Computed values

Formula & Symmetry & Theory & Density of states within about 0.2 eV of the Fermi level [states/eV per atom] \\
\hline
LiGaSTe & P3m1 & r2SCAN+D3(BJ) & 0.295 \\
Ir3Pt4Cu & P4/mmm & vdW-DF-cx & 1.365 \\